According to HISS, near-interfacial V_O in an amorphous ZrO2/Al2O3 bilayer, both layers amorphous (0.6 Å into the amorphous ZrO2 from interface 1) (remark: one site in one model; a lower structure may be missing; the same calculation in HSE06 missed its lab check) has a transition level above valence band of amorphous ZrO2 (+2/+1) of 4.58 eV.
At the CCSD(T)//ωB97X-D3(BJ) level, the gas-phase dissociation Si(CH2SiMe3)F3 → Si(CH2SiMe3)F2 + F (remark: not checked against measurements) shows a bond dissociation energy at 0 K of 7.10 eV.
According to LAK on r²SCAN geometries, tantalum-doped α-Ga2O3, R-3c, with Ta substituting for 1.56% of the Ga atoms (6.5×10²⁰ /cm³) (periodic array of neutral dopants, at the undoped r2SCAN lattice, site symmetry 1, no spin-orbit coupling) (remark: not checked against measurements; another form is close in energy, and other methods may prefer it) has a Fermi level above the conduction band edge (undoped host with as many electrons in jellium) of 0.865 eV.
According to PBEsol on rescaled r²SCAN geometries, the Al-Ti complex formed by replacing two Ru atoms with one Al and one Ti in Ru (space group P63/mmc) (96-site supercell, 5.05 Å apart, on lattice sites 5.06 Å apart, sharing 1 host neighbour) (remark: the same calculation in r2SCAN missed its lab check on indium's pairs in Cu and Ag) has a binding energy (positive if they attract) of 0.047 eV.
According to PBEsol ΔSCF on r²SCAN+rVV10 geometries, a C atom (in CO; bonded to O, and to 3 Ta of the surface) of the adsorbed product of the step W(CO)5* → W(CO)4* + CO* (earlier: W(CO)6 dissociates at its bond to CO) on clean (110) surface of tantalum (coverage 0.81 per nm²) (remark: its lab check passed, but had no case like this; the product may have lower forms) has a core-level C 1s binding energy (from the Fermi level, calibrated to one measured line) of 284.10 eV.
At the HSE06-D3(BJ)//r²SCAN+rVV10 with a ωB97M-V cluster correction level, the etch step (*Ge)2(*GeH)Ge(OH) + HF(g) → (*Ge)(*GeH)GeF(OH) + *GeH (HF breaking the Ge-Ge back bond) on germanium (100)-(2×1) surface whose dimers each carry one OH and one H, with OH always on the same side of the row (at the Ge that starts bonded to O at 1.80, Ge at 2.44, Ge at 2.45 and Ge at 2.52 Å, whose 2.44 Å bond breaks, 1.28 nm² cell) (remark: not checked against measurements) shows an adsorption energy before reaction (negative if bound) of -0.74 eV and a reaction energy (from the separated reactants to the product) of -0.04 eV.
According to r²SCAN on r²SCAN+rVV10 geometries, a C atom (in C2H6In; bonded to 3 H and In; C-In 2.14 Å) of the adsorbed product of the step O-H* + InMe3 → O-InMe2* + CH4 on In2O3(111) (bixbyite, hydroxylated, bridging OH: 3.4 nm⁻²) (coverage 0.56 per nm²) (remark: the product may have lower forms) has a Bader charge of C (ground state) of -0.40 e, a Bader charge of C (with the core hole, counting its charge) of -1.22 e and an adsorbate's gain of Bader electrons with the core hole (which overstates the charge transfer) of 0.15.
According to harmonic transition-state theory on rev-vdW-DF2, Co(tmeda)Cl2(ads) + Si(ads) → Co(tmeda)Cl(ads) + SiCl(ads) on Co(0001) (tmeda: tetramethylethylenediamine) (remark: this method missed its lab check on barriers; a pose with a barely broken bond is lower; close to its periodic image, so may depend on the cell's size; only an estimate, as no saddle converged; further bonds break past the saddle) has a log10 of the backward rate constant in s⁻¹ (300 °C, per site at unit coverages) of 9.1.
At the r²SCAN+rVV10 on rescaled rev-vdW-DF2 geometries level, diffusion of subsurface F toward the stepped Rh(211) surface (the most weakly bound atom of an adsorbed layer of 5.6 F atoms/nm² (4 per cell), with the others left on the surface, from its most stable site up to 2.15 Å deep to that on the surface) (remark: not checked against measurements; the slab may have a lower magnetic state; metastable, as a structure with a displaced host atom lies lower; the saddle leads to a state with a displaced host atom) shows an overall barrier (without zero-point energy) of 0.01 eV.
At the r²SCAN level, a Ga atom (bonded to 4 O and 1 H; to 5 O without the defect; 2.08 Å from the defect) at an O vacancy holding two H (charge +2; as one H on metal and a hydroxyl; the missing O was bonded to 2 Ga and 1 Zn; nearest metals Ga at 1.8 Å, Ga at 2.1 Å, Zn at 2.5 Å, Ga at 2.9 Å and Ga at 3.1 Å) in Ga-Zn-O in the amorphous phase (Ga:Zn at. ratio 5:1) (remark: not checked against measurements; a learned potential made the glass; without the cell's charged background, about 0.2 eV higher per unit of positive charge; with the core hole its sign may differ) shows an initial-state Ga 1s binding-energy shift (relative to its element's mean in the defect-free film) of 0.63 eV and an initial-state Ga 1s binding-energy shift (relative to the same atom without the defect) of 0.64 eV.
According to r²SCAN+rVV10, a loss peak (mostly the N-H stretch of hydrogen-bonded NH2 bonded to Hf and Si) in the infrared difference spectrum (after less before, reacting groups only, field normal to the surface, 20 cm-1 line width) of the step N-HfCl3* + N2H4 → N-HfCl2(NHNH2)* + HCl (earlier: HfCl4 binds at N-H and loses Cl as HCl) on β-Si3N4(0001) covered with NH2 (6.0 nm⁻²) and NH (6.0 nm⁻²) (1.5 nm² cell) (remark: not checked against measurements; the product may have lower forms) has an infrared intensity lost (per cell, as that of one line of the same height) of 30 km/mol.
According to PBE0-D3(BJ)/SMD//B3LYP-D4, aq. H2O2 oxidation of Cd(OH)(H2O)2-SH (Cd-S bond, CdS cluster model) (3 further explicit waters, etchant at 1 mol/L, multistep oxidation) (remark: this method missed its lab check; the change with temperature is unreliable; the metal has fewer neighbors than in many solids, so may react far more easily than its film; the metal may hold too few waters; ωB97M-V's barriers on metals are below measured ones) has a log10 of the Eyring rate per bond in s⁻¹ (80 °C, 1 mol/L of etchant) of -4.5.
According to r²SCAN, interstitial Fe in 4H-SiC (space group P63mc) (4H polytype, charge +2) has a Bader charge of Si (mean over 3 atoms 2.1 Å from the defect's centre) of 2.69 e, a Bader charge of C (mean over 3 atoms 2.1 Å from the defect's centre) of -2.62 e, a Bader charge of C (mean over 3 atoms 2.2 Å from the defect's centre) of -2.54 e, a Bader charge of Si (mean over 3 atoms 2.6 Å from the defect's centre) of 2.74 e and a Bader charge of Si (mean over 3 atoms 3.6 Å from the defect's centre) of 2.72 e.
According to HSE06-D3(BJ) on r²SCAN+rVV10 geometries, one F atom on free-standing graphene with a divacancy rebuilt as three pentagons and three heptagons (remark: barely checked against measurements) has a binding energy (at its deepest site, against the free atom, positive if bound) of 2.91 eV, an energy relative to ½ F2 (at its deepest site) of -2.15 eV and an energy relative to an adatom on the pristine sheet (at its deepest site) of -1.67 eV.
At the r²SCAN level, I at a vacancy trap on the Ta sublattice of TaC (space group Fm-3m) (I next to 6 C, including the vacancy's formation, I taken from I2 gas, removed Ta referred to the pure element) (remark: not checked against measurements) shows a solution energy (without zero-point energy) of 10.33 eV and a solution energy (with zero-point energy) of 10.36 eV.
According to r²SCAN, a Tc_Ti center in rutile (TiO2) (net spin 2 μB at charge +1 and 3 μB at charge 0) (remark: depends on the cell's size; such barriers missed their lab check, and real ones can be far lower) has a classical capture barrier from the configuration-coordinate curves (electron capture at charge +1) of 0.09 eV and a Marcus capture barrier (electron capture at charge +1) of 0.10 eV.